H-passivated Ge(100)-(2×1), each dimer atom bonded to one H, reaction Ge-H* + ZrCp(NMe2)3 → Ge-NMe2* + ZrH(C5H5)(NMe2)2 (ligand's swap with surface hydrogen), 1.28 nm² surface cell
functional: RPBE//r²SCAN+rVV10
remark: not checked against measurements
pre-reaction adsorption energy, negative when bound: 0.56 eV
reaction energy ΔE, separated reactants → separated products: 0.93 eV
energy of the adsorbed products relative to the separated reactants, before desorption: 2.27 eV
product desorption energy: -1.33 eV

fluorinated alpha-Al2O3(0001), 10.2 F/nm², ligand transfer F* + CCl4 → Cl* + CFCl3, which hands Cl to a top Al atom (originally bonded to 2 O and 2 F), 1.37 nm² surface cell
functional: HSE06-D3(BJ)//r²SCAN+rVV10
remark: not checked against measurements; the starting site has a lower form
binding energy of the reactant on the surface before reaction (negative if bound): -0.40 eV
overall reaction energy, separated reactants to separated products: -0.10 eV
ΔE from separated reactants to adsorbed products, prior to desorption: -0.42 eV
E_des of the gaseous product: 0.32 eV

SiO2(101) (α-cristobalite, 4.9 single silanols/nm²), reaction O-H* + SnCl4 → O-SnCl3* + HCl (first ligand exchange), 1.63 nm² supercell
functional: r²SCAN+rVV10
remark: not checked against measurements
reactant Ead (negative for exothermic adsorption): -0.66 eV
overall reaction energy ΔE (isolated reactants → isolated products): 0.32 eV
final-state energy with the by-product desorbed, referenced to the isolated reactants (best site found): 0.20 eV
reaction energy ΔEr before product desorption, referenced to the separated reactants: -0.11 eV
gaseous product desorption energy: 0.43 eV

H-terminated Si(110) with one H per top-layer Si atom, etch step (*Si)(*SiH)SiI2 + I(g) → (*SiH)SiI3 + *Si• (I• breaking the Si-Si back bond; once the site has reacted with 1 HI), 1.25 nm² surface cell
functional: RPBE//r²SCAN+rVV10
remark: not checked against measurements; without the halogen atom's spin-orbit coupling
binding energy of the reactant on the surface before reaction (negative if bound): -0.23 eV
reaction energy from the separated reactants to the product: -2.11 eV